Simulation summary

We ran LDA on rhombohedral HfSnSi₄CGe₅ (R3) (remark: doubtful: it includes the strain energy of another functional's geometry) and found that its E_f is 0.31 eV/atom. We ran r2SCAN-L on trigonal Sn₇C₇Si₂ (P3m1) (remark: doubtful: it includes the strain energy of another functional's geometry) and found that its E_f is 1.00 eV/atom. We ran rVV10 on orthorhombic C₅H₇Br₂N₅ (Pnma) and found that its E_f is -0.25 eV/atom. We ran PBEsol on tetragonal MgTi₂Pt₉ (P4/mmm) and found that its E_f is -0.83 eV/atom.